Calculated properties

transition-state theory on RPBE predicts that an isolated Ni adatom at the B-type step (triangular microfacet) on Zn(0001) (remark: the same calculation in r2SCAN+rVV10 missed its lab check on barriers; the adatom is metastable, as it's lower once it enters or rearranges the surface; the prefactor is assumed, and may be tenfold off) has a per-path rate constant for hopping along the foot of the step at 25 °C of 3.8e+08 s⁻¹, a per-path rate constant for hopping along the foot of the step at 100 °C of 3.4e+09 s⁻¹, a per-path rate constant for hopping along the foot of the step at 250 °C of 4.4e+10 s⁻¹ and a per-path rate constant for hopping along the foot of the step at 400 °C of 1.9e+11 s⁻¹.

r²SCAN predicts that W diffusion along the Σ11 (332)[1-10] symmetric tilt grain boundary in bcc Mo (remark: this method missed its lab check) has a ΔE_seg (reference: most stable solute site in bulk Mo, negative = segregation favored) of 0.01 eV.

HISS predicts that V_O near the orthorhombic Hf0.5Zr0.5O2(100)/amorphous Al2O3 interface (2.8 Å into the orthorhombic Hf0.5Zr0.5O2 from interface 2, at a site bonded to 2 Hf + 2 Zr, Fermi level at the VBM of orthorhombic Hf0.5Zr0.5O2, against O2 molecules) (remark: one site in one model; not checked against measurements) has a defect formation energy in charge state +2 of -2.54 eV, a defect formation energy in charge state +1 of 1.90 eV, a defect formation energy in charge state 0 of 6.48 eV, a defect formation energy in charge state -1 of 12.41 eV and a defect formation energy in charge state -2 of 18.66 eV.

HISS + one-dimensional multiphonon theory with HSE06 coupling gives a pair made of Mn replacing Ga and S replacing N in GaN (M_tot = 3 μ_B at q = +2, M_tot = 4 μ_B at q = +1) (remark: the pair isn't bound at some charges; such values missed their lab check badly, and real capture can be far faster) a hole trapping cross-section at 300 K, direct multiphonon mechanism, trap charge +1 before capture of 9.6e-18 cm².

r2SCAN+rVV10 gives α-PbO2-type TiO2 with 4 V for Ti and 1 Ti vacancy in 12 formula units (most stable configuration found, fully relaxed cell, P1 symmetry) (remark: not checked against measurements; the α-PbO2-type cell's phonons weren't tested) a shortest lattice parameter of 4.493 angstrom, a length of the intermediate cell axis of 4.847 angstrom, a length of the longest cell axis of 5.499 angstrom, a formula unit volume Vfu of 29.93 Å³ and a maximum atomic offset with respect to the ideal structure of 0.37 angstrom.

PBEsol gives randomly placed Ag atoms on Ta sites in Ta (space group Im-3m) (3.0 per 100 lattice sites) a root-mean-square displacement of atoms from their ideal lattice positions of 0.03 angstrom and an ε_max, largest principal strain against the volume-matched perfect crystal, in any cell, ±2 pp of 0.2 %.

r2SCAN+rVV10 predicts that a bilayer of H-WSTe (Te-W-S from the bottom) on H-WSTe (S-W-Te from the bottom) in AbA BcB stacking (site order: bottom to top, uppercase = anion) (remark: not checked against measurements) has a vertical distance between the nearest atomic planes of adjacent layers of 3.731 angstrom, a potential step (top vacuum minus bottom vacuum) of -17.2 mV, an interlayer shear mode of rigid layers of 12.4 cm^-1, a LB mode frequency (rigid-layer approximation) of 23.2 cm^-1, an energy difference between the two topmost valence bands at K of 35 meV and a mean on-site electrostatic potential of the top layer with respect to that of the bottom layer of -14.5 mV.

HSE06 predicts that Mn replacing Ba in tetragonal TiBaO3 (remark: the perfect host is probably unstable at 0 K) has a shortest Mn–O bond length, q = +1 of 1.88 angstrom, an off-centre displacement of the Mn atom at charge +1 of 1.35 angstrom, a shortest Mn–O bond length, q = 0 of 2.13 angstrom, an off-centre displacement of the Mn atom at charge 0 of 0.92 angstrom, a shortest Mn–O bond length, q = -1 of 2.12 angstrom and an off-centre displacement of the Mn atom at charge -1 of 0.92 angstrom.

r²SCAN gives P on S's site in zinc-blende ZnS (space group F-43m) (charge -1, Td symmetry, local vibrational mode: the highest of 2, 3-fold degenerate) a harmonic frequency ω of 396 cm^-1 and a harmonic frequency calculated in the 64-atom host supercell with one k-point of 398 cm^-1.

HSE06 on r2SCAN+rVV10 geometries predicts that the nonpolar orthorhombic Pbcn polymorph of HfO2 at cation fractions of 9.38% Sc and 9.38% V (σ = 0, single SQS configuration, Hf26Sc3V3O64) (remark: not checked against measurements) has a highest occupied level relative to that of the polar Pca2_1 phase, aligned at the anions of -0.27 eV and a ΔEC relative to the polar Pca21 phase (aligned at the anions) of 0.35 eV.

HSE06 gives a pair made of Y replacing Hf and interstitial Li in monoclinic HfO2 (charge -1, spin 1/2, about C1 symmetry, nucleus: Hf with 7 O at 2.04 to 2.26 Å, 3.64 Å from the atom with the most spin) (remark: hardly checked against measurements for such a metal; this charge is never the stable one; the orbital term is left out, and may be large; the isotropic part lacks core polarization) an isotropic component of the ¹⁷⁷Hf hyperfine tensor of 12.7 MHz and a ¹⁷⁷Hf anisotropic hyperfine parameter b (A∥ = a + 2b) of -0.38 MHz.

r2SCAN on HSE06 geometries predicts that Zn on Ga's site next to interstitial H in zinc-blende GaP (space group F-43m) (charge -1, spin 1/2, about Cs symmetry, nucleus: P with 1 H at 1.51 Å, 3 Ga at 2.34 to 2.58 Å and 1 Zn at 2.42 Å, 2.58 Å from the atom with the most spin) (remark: this charge is never the stable one; the isotropic part lacks core polarization) has an isotropic hfcc a(³¹P) of 361 MHz and a b(³¹P) (A∥ = a + 2b) of -23.5 MHz.

r2SCAN+rVV10 gives the band of the N-H stretch of weakly hydrogen-bonded NH bonded to two Si (2 modes per cell) at the reacting site after the step N-H* + N-Hf(NH2)3* → (N)2Hf(NH2)2* + NH3 (earlier: HfCl4 binds at N-H and loses Cl as HCl, then NH3 replaces the grafted group's Cl with NH2, releasing HCl (three times)) on β-phase Si3N4 (0001) surface with areal densities of 6.0 NH2/nm² and 6.0 NH/nm² (slab model with a cell area of 1.5 nm²) (remark: such values missed their lab check in r2SCAN+rVV10; the product may have lower forms) a min. harmonic freq. in the band of 3407 cm^-1 and a highest harmonic frequency in the band of 3442 cm^-1.

rev-vdW-DF2 predicts that CF2CCHC(CF2)OH_ads → CF2CCHC(CF2)O_ads + H_ads on aluminum-terminated theta-phase CuAl2(001) (remark: the surface itself rearranges) has an absolute value of the transition-state imaginary frequency, frozen slab of 1266 cm^-1 and a ZPE difference between transition state and initial state of -0.21 eV.

rev-vdW-DF2 gives the reaction Al(CH3)2* → Al(CH3)* + CH3* on Rh(100) (remark: this method missed its lab check; the saddle is mainly another motion than the bond's breaking) an Ea from the adsorbed reactant of 0.06 eV.

r2SCAN+rVV10 predicts that AlN(0001), with OH on three in four of the top Al atoms and H2O on the rest, after adsorbing 8.0 HCl per nm² (1.00 nm² cell) (remark: a rebuilt layer, which a real surface needn't reach; from a provisional projection; the polar slab has an unscreened field; the starting surface has a lower form) has a mean ICOHP in the starting surface of the aluminum–nitrogen back bonds that remain intact, surface Al subsequently bonded to 1 added Cl of -5.72 eV and a mean ICOHP of remaining aluminum–nitrogen back bonds after the modification at surface Al attached to 1 added Cl of -5.50 eV.

HSE06 on r2SCAN geometries gives an In atom (bonded to 5 O; to 6 O without the defect; 3.63 Å from the defect) at an O vacancy holding one H (charge +1; as H on metal; the missing O was bonded to 3 In; nearest metals In at 2.1 Å, In at 2.2 Å, In at 2.2 Å, In at 3.0 Å and In at 3.5 Å) in amorphous multicomponent oxide with In, Ga and Zn cations in a mole ratio of 4:1:1 (remark: such values missed their lab check, which had only other elements; a learned potential made the glass; the sign means little, as η is near 1) a ¹¹⁵In C_Q of -234 MHz.

r²SCAN predicts that an O atom (bonded to 4 Zn; 3.32 Å from the defect) at an O vacancy with one H 2.6 Å away (charge +1; as H on metal; the missing O was bonded to 1 In and 3 Zn; the metals nearest to the vacant site are Zn at 2.4 Å, Zn at 2.6 Å, Zn at 2.7 Å, In at 2.9 Å and Zn at 3.1 Å) in amorphous oxide of In and Zn in the atomic ratio 1:5 (remark: not checked against measurements; a learned potential made the glass; includes a lasting rearrangement of the glass; without the cell's charged background, about 0.2 eV higher per unit of positive charge; with the core hole its sign may differ) has an initial-state ΔBE(O 1s) vs. the O mean in the defect-free film of 0.11 eV and an O 1s binding energy shift without final-state effects, relative to the same atom in the absence of the defect of 0.28 eV.

r²SCAN predicts that ordered Sb-for-Cu substitution (1 per 16 Cu sites) in Cu (space group No. 225) (neutral Cu15Sb cell with Im-3m symmetry, [110] tension, lateral contraction and shears free to relax) has a spacing of the Cu-Cu neighbours stretched most by the load at 8.1% strain in tension of 2.787 angstrom, a spacing of the Cu-Cu neighbours stretched most by the load at 8.8% strain in tension of 2.808 angstrom and a spacing of the Cu-Cu neighbours stretched most by the load at 10% strain in tension of 2.854 angstrom.

rev-vdW-DF2 predicts that the band of the N-C stretch of CH2 bonded to C and N (mixed with the C-C stretch of CH3 bonded to C; the lower in wavenumber of 2 such; one mode per cell) at the reacting site after the step O-H* + Hf(NEtMe)4 → O-Hf(NEtMe)3* + HNEtMe on OH/H-terminated Si(100)-(2×1) (one of each per dimer, all OH on the same side of the dimer row) (slab model with a cell area of 1.2 nm²) (remark: the product may have lower forms) has a mean bond length ⟨r⟩ of the stretching bonds of 1.475 angstrom.

r2SCAN ΔSCF predicts that a pair made of Mg replacing Si and interstitial F in 4H-SiC (4H polytype, charge -1, on the Si site with 4 C at 1.88 to 1.89 Å, atom: Mg with 1 F at 1.77 Å, 4 C at 2.02 to 2.32 Å and 3 Si at 2.57 to 2.59 Å, part of the defect) (remark: such values missed their lab check, which had only other elements; the frozen core may make Mg's shifts 10 to 20% too large) has a Mg 2p core-level binding energy shift relative to substitutional Mg on the Si site in charge state -2 of 0.92 eV, a Mg 2p BE shift due to initial-state effects, relative to the Mg-on-Si defect at q = -2 of 0.86 eV and a final-state contribution to the Mg 2p core-level shift relative to Mg on the Si site in charge state -2 of 0.06 eV.

r²SCAN predicts that substitutional Cu at the Ni site of the Σ5 (210)[001] symmetric tilt grain boundary in CsCl-type NiAl (substituted for Ni where the boundary is most open, one solute atom per 0.73 nm² of grain boundary) (remark: not checked against measurements) has a segregation energy relative to a substitutional site in bulk NiAl (negative = favorable segregation) of 0.02 eV.

r2SCAN with half a core hole gives an O atom (neighbours Zn at 1.88 Å (which has 3 O), In at 2.18 Å (5 O), In at 2.29 Å (6 O), In at 2.36 Å (6 O); 2.85 Å from the defect) at an O vacancy (charge +2; the missing O was bonded to 2 In and 1 Zn; nearest metals In at 2.4 Å, Zn at 2.5 Å, In at 2.6 Å, In at 3.3 Å and In at 3.6 Å) in amorphous multicomponent oxide with In, Ga and Zn cations in a mole ratio of 10:1:1 (1 eV broadening applied, energy calibrant: measured ZnO peak) (remark: such values missed their lab check; a learned potential made the glass; the structure isn't a minimum in HSE06; includes a lasting rearrangement of the glass) an O K-edge absorption onset at a cross section of 0.25 Mb of 530.74 eV, a spectral centroid Ec of the oxygen K-edge absorption in the range 528 to 548 eV of 538.31 eV, a position of the 1st of 2 absorption peaks at the O K edge of 533.8 eV and an O K-edge XAS peak position (peak 2 of 2) of 537.9 eV.

transition-state theory on rev-vdW-DF2 on r2SCAN+rVV10 geometries predicts that one N2 molecule in Si-rich a-SiN:H with 13 at.% H (Si52N56H16 model) (remark: not checked against measurements; the glass is a bond-switching model; for the intact gas, which may also react with the glass; may be too low, as a cell with no path isn't counted; uncertain by an order of magnitude or more; a real film may be far more permeable; in some cells the gas reacts beyond the saddle, or the gas is partly an ion, which semilocal DFT favours) has a log10 permeability in mol/(m s Pa) at 25 °C (dilute-gas limit, median of 3 cells) of -85.0, a log10 permeability in mol/(m s Pa) at 200 °C (dilute-gas limit, median of 3 cells) of -59.3 and a log10 permeability in mol/(m s Pa) at 400 °C (dilute-gas limit, median of 3 cells) of -46.3.

LAK on r2SCAN geometries predicts that a Ga atom (bonded to 4 O; 3.85 Å from the defect) at an O vacancy holding one H (charge -1; as H on metal; the missing O was bonded to 2 Ga and 1 Zn; nearest metals Ga at 1.6 Å, Zn at 1.8 Å, Ga at 3.1 Å, Zn at 3.4 Å and Ga at 3.5 Å) in amorphous oxide of Ga and Zn in the atomic ratio 2:1 (remark: such values missed their lab check; a learned potential made the glass; metals trap two of the electrons) has a ⁷¹Ga quadrupolar coupling constant C_Q of -17.2 MHz.

r2SCAN+rVV10 predicts that the band of the rock of SiH2 bonded to Ge and Si (mixed with the rock of SiH3 bonded to Si; one mode per cell) at the reacting site after the step Si2H6(g) → Si2H5* + H* (at neighbouring atoms of two dimers in one row (bare Ge and bare Ge)) on clean Ge(001)-2×1 (2.6 nm² cell) (remark: not checked against measurements; the product may have lower forms) has an IR intensity per cell with the field normal to the surface of 0.2 km/mol.

HISS predicts that a pair made of Al replacing Zn and the In vacancy in ZnGaInO4 (space group No. 10) (with an ordered cation distribution, In sublattice site surrounded by 6 O at 2.19 Å on average, net spin moment 2 μB when the charge is 0 and 1 μB when it is -1) (remark: one charge is never the lowest (negative U); the same atoms are lower as another defect; the spin is unsure; such values missed their lab check) has a vertical emission energy for recombination of a conduction band electron with the defect in charge state 0 of 1.13 eV and a vertical valence-band-to-defect transition energy, initial charge 0 of 2.91 eV.

r2SCAN+rVV10 predicts that the reaction Si-H + HCl → Si-Cl + H2 of one molecule with one Si-H bond in hydrogenated amorphous silicon (a-Si:H) containing 10% hydrogen (H12Si108 supercell) (at one 1.5 Å bond picked as typical, with the attacked Si bonded to H at 1.50, Si at 2.38, Si at 2.39 and Si at 2.41 Å, and the leaving H to 1 Si, at the transition state) (remark: a learned potential made the glass) has an imaginary-mode wavenumber with the rest of the host held rigid of 118 cm^-1, a Si···H separation of the attacked centre and the leaving atom of 1.92 angstrom, a distance of the molecule's chlorine atom from the attacked silicon atom of 2.69 angstrom, a separation of the migrating hydrogen from the molecule-derived chlorine of 2.08 angstrom and a d(H_leaving–H_transferred) of 0.80 angstrom.

DD-PBE0 on HSE06 geometries gives a pair made of Cu replacing Zn and In replacing Zn in ZnO (charge +1, spin 1/2, about C1 symmetry, nucleus: Cu with 4 O at 1.91 to 2.14 Å, part of the defect and with the most spin) (remark: transition-metal guests' couplings missed their lab check; much of the isotropic part may be the PAW potential's error; the orbital term is left out, and may be large) an isotropic hyperfine coupling constant a_iso for ⁶³Cu of -214 MHz.

HSE06 on r2SCAN geometries predicts that vanadium-doped SiGe (F-43m) with a dopant concentration of 7.3×10²⁰ atoms/cm³ (3.12% of the germanium replaced) (chemically ordered alloy, periodic neutral impurities, r2SCAN lattice of the undoped host, spin-orbit coupling neglected) (remark: not checked against measurements) has a shift of the valence band maximum on doping, referenced to the host atomic cores of -0.035 eV, a Bloch character retained by the valence band edge of 88 %, a fraction of the valence band edge state on vanadium of 9.4 %, an EC(doped) − EC(undoped) with the host cores aligned of 0.050 eV, a CBM spectral weight of 83 % and a CBM weight on V of 10 %.

LAK on r2SCAN geometries gives a Ga atom (neighbours O at 1.86, 1.88 and 1.89 Å; H at 1.56 Å; nearest metal Ga at 3.03 Å; 1.56 Å from the defect) at an O vacancy holding one H (charge -1; as H on metal; the missing O was bonded to 2 Ga and 1 Zn; nearest metals Ga at 1.7 Å, Ga at 2.0 Å, Zn at 2.2 Å, Ga at 3.6 Å and Ga at 3.6 Å) in amorphous oxide of Ga and Zn in the atomic ratio 1:1 (remark: such values missed their lab check; a learned potential made the glass; metals trap two of the electrons) a ⁷¹Ga quadrupolar coupling constant C_Q of -16.5 MHz and a quadrupolar asymmetry parameter ηQ of 0.68.

HSE06 gives interstitial O near the interface of SiO2 on the polar faces of Al0.25Ga0.75N (2.4 Å into the Al0.25Ga0.75N from interface 2, the N face, (000-1), of Al0.25Ga0.75N against SiO2, bonded to 2 Al + 2 Ga at charge +2, bonded to 2 Al + 1 Ga at charge -2, Fermi level at the VBM of Al0.25Ga0.75N, against O2 molecules) (remark: one site in one model; includes a wider rearrangement of the stack; the defect moves or rebonds away from this site; its depth differs with its charge; not checked against measurements) a defect formation energy in charge state +1 of -0.93 eV.